Computed values

Crystal  Theory  Interfacial energy [J/m²]
ErGa2 on Ge(001)  r2SCAN  0.32
TaB2 on AlN(10-10)  r2SCAN  2.22